1. Pd₄Ni, film, in (001) orientation,, roughly 9 Å in thickness, corresponding to a {100} face of the cubic parent: DFT (LDA) total magnetic moment per atom 0.37 μB per atom